DFT results

Formula  Symmetry  System  measured  Theory  Remark  Result
Pd2Ni2GeSi3  Pm  -1.5% biaxial strain in the (001) plane  -  LAK  -  density of states within about 0.2 eV of the Fermi level 0.323 states/eV per atom
Li2PbSbBi  P4mm  -  -  PBE  -  density of states within about 0.2 eV of the Fermi level 0.430 states/eV per atom
Zr3VC4  Pm-3m  -  -  WC  -  density of states within about 0.2 eV of the Fermi level 0.351 states/eV per atom
BaSrPd4P4  C2/m  -  -  PBEsol  -  density of states within about 0.2 eV of the Fermi level 0.393 states/eV per atom
PtPdSi2  Pmn21  +2.4% [100] uniaxial strain  -  PBEsol  -  density of states within about 0.2 eV of the Fermi level 0.226 states/eV per atom; energy relative to the unstrained cell 3.111 meV/atom; uniaxial stress, positive in tension 2.763 GPa
Pd2NiSn  Pmmn  at the lattice parameters of Ag2NiSn  -  TPSS  doubtful  density of states within about 0.2 eV of the Fermi level 0.578 states/eV per atom
FeCoPdCu  Pmmm  -  -  BLYP  -  density of states within about 0.2 eV of the Fermi level 0.825 states/eV per atom; mean Fermi velocity 3.062 10⁵ m/s; spin polarisation near the Fermi level -62.30 %; largest spin moment on one atom 2.863 μB
Cs4Ge3S3  Fmm2  at 1.5 GPa  -  LDA  -  density of states within about 0.2 eV of the Fermi level 0.275 states/eV per atom
TiReSSe3  P3m1  -  -  r2SCAN  -  density of states within about 0.2 eV of the Fermi level 0.476 states/eV per atom; spin polarisation near the Fermi level 47.08 %; largest spin moment on one atom 0.533 μB
Ge7C  P3m1  (0001) plane strained biaxially by -0.8%  -  PBEsol  doubtful: the k-mesh, or the interpolation on it, may be too coarse  density of states within about 0.2 eV of the Fermi level 0.115 states/eV per atom
KGdCr2O6  P4/mmm  -4.5% biaxial strain in the (001) plane  -  SCAN  -  density of states within about 0.2 eV of the Fermi level 0.636 states/eV per atom; spin polarisation near the Fermi level 100 %; largest spin moment on one atom 6.841 μB
MnFe2Pt  Pmm2  +3% uniaxial strain along [010], other dimensions held  -  PBE  -  density of states within about 0.2 eV of the Fermi level 0.787 states/eV per atom; spin polarisation near the Fermi level -36.22 %; largest spin moment on one atom 3.474 μB; energy relative to the unstrained cell 7.962 meV/atom; uniaxial stress, positive in tension 6.504 GPa
MnFeTi2O6  R3  under 3 GPa pressure  -  PBEsol  -  density of states within about 0.2 eV of the Fermi level 0.400 states/eV per atom; spin polarisation near the Fermi level 90.72 %; largest spin moment on one atom 3.467 μB
TaNbC  P3m1  -  -  PBEsol  doubtful: the k-mesh, or the interpolation on it, may be too coarse  density of states within about 0.2 eV of the Fermi level 0.288 states/eV per atom
SrRuO3  I4/mcm  +1.5% biaxial strain in the (110) plane, other dimensions held  unstrained SrRuO3 (perovskite, Pnma): ordered moment = 1.4 μB (for Ru, neutron diffraction)  r2SCAN  -  density of states within about 0.2 eV of the Fermi level 0.278 states/eV per atom; spin polarisation near the Fermi level -77.56 %; largest spin moment on one atom 1.464 μB; mean in-plane stress, positive in tension 6.241 GPa
Ag  Fm-3m  -  shear modulus = 27 GPa (approximate), Young's modulus = 75.8 GPa (fcc), C11 = 124 GPa (single crystal, 300 K), C12 = 93 GPa (single crystal, 300 K)  PBEsol  -  density of states within about 0.2 eV of the Fermi level 0.263 states/eV per atom; mean Fermi velocity 14.19 10⁵ m/s; shear modulus (Hill average) 35.01 GPa; Young's modulus (Hill average) 95.69 GPa; elastic constant C11 144.3 GPa; elastic constant C12 107.2 GPa